Calculated properties

formula; space group; method; remark; excess enthalpy over a mechanical mixture of Pmm2 In4N2PAs and Pmm2 Al4N2PAs [meV per atom]
In2Al2N2PAs; Pmm2; r2SCAN+rVV10; doubtful: it includes the strain energy of another functional's geometry; 14.27